DFT results

Formula  Space group  Case  Method  Remark  Formation energy [eV]
cubic Ru$_7$Lu$_4$Ge$_6$  Im$\bar{3}$m  $\mathrm{Ru_{Lu}}^{×}$ defect, pure-element reservoirs, 34-atom supercell  r2SCAN+SOC  doubtful: it includes the strain energy of another functional's geometry  3.14
monoclinic V$_5$TaC$_6$  C2/m  $\mathrm{v_{V}}^{×}$ defect (site 3 of 3), pure-element reservoirs, 36-atom supercell  SG4  doubtful: it includes the strain energy of another functional's geometry  5.24
tetragonal Zn$_2$Ni$_4$La  I4/mmm  $\mathrm{La_{Zn}}^{×}$ defect, pure-element reservoirs, 28-atom supercell  BEEF-vdW  doubtful: it includes the strain energy of another functional's geometry  2.17
Sn3Si5  P3m1  neutral Sn vacancy (next to 1 Si and 3 Sn), 32-atom cell, Sn-rich  DFT-PBEsol  -  -0.01